crystal & space group & method & result \\
\hline
Eu(NH₃)₂(BH₄)₂ & Pbcn & r2SCAN+rVV10 & Vzz at the N nucleus -7.15 ×10²¹ V/m²; ηQ(N) 0.05; N NQCC (absolute value) 3.53 MHz; N NQR frequency ν_NQR (highest line) 2.70 MHz; Vzz at the Eu nucleus -13.9 ×10²¹ V/m²; ηQ(Eu) 0.43 \\
Ti₃Ni₂Zn₃ & P6̄2m & r²SCAN & volume per atom 14.3 Å³/atom \\